DFT results

compound	symmetry	case	functional	harmonic mean of the directional hole effective masses [m₀]
GeSiO4	P21	-0.8% uniaxial strain along [001]	RPBE+D3	2.678